Calculated properties

Crystal; Symmetry; Case; Theory; Remark; Result
Rb2Sb2SSe3; P1, triclinic; -; DD-RSH-CAM; -; "computed largest spacing between adjacent energy levels near the Fermi level 2.747 eV; computed ε(lowest unoccupied) − ε(highest occupied) 2.747 eV"
RuCoNiAl; I-4m2; neutral Co vacancy, 32-atom cell, from the pure elements; DFT-PBEsol; -; energy of formation 1.1 eV
MgVGe; P4/nmm, tetragonal; (100) face, 3.8-Å-thick slab; AM05; -; density of states within about 0.2 eV of the Fermi energy 1.133 states/eV per atom
Zr3PbO8; I-42m, tetragonal; neutral V_{Zr} (8-fold site), 24-atom supercell; r²SCAN+rVV10; -; computed ε(lowest unoccupied) − ε(highest occupied) 0.709 eV
K2AgCuF6; I4/mmm, tetragonal; neutral V_{K}, 30-atom supercell; DFT (LDA); doubtful: the cells may differ in a second way, such as a distortion that only some of them made, so their differences needn't come from the stated change; density of states within about 0.4 eV of the Fermi energy 0.291 states/eV per atom
B2 cobalt aluminide; -; -; DFT (LDA); -; density of states within about 0.4 eV of the Fermi energy 0.501 states/eV per atom
LaYAu4; -; thin film exposing the (101) face, with a thickness of about 10 Å; DFT-PBEsol; -; work function 4.3 eV
V5Co8; R-3m, rhombohedral; (10-11) face, 11.8-Å-thick slab; BEEF-vdW; doubtful; magnetic moment 0.2 μB per atom
Au2Ag3Cu2; Cmmm, orthorhombic; (110) face, 12.0-Å-thick slab; HSE03; -; density of states within about 0.2 eV of the Fermi energy 0.233 states/eV per atom
InGa3N3As; Cm, monoclinic; (010) face, 3.5-Å-thick slab; optB88-vdW; -; electron affinity χ 3.7 eV
Rb2NaRhCl6; P-3m1, trigonal; (11-20) face, 10.4-Å-thick slab; DFT-HSE06; -; computed bandgap 3.2 eV
CuPd5Au6In4; Fmmm, orthorhombic; -; PET-OMAD-S (machine-learned potential); -; formation enthalpy -0.3 eV/atom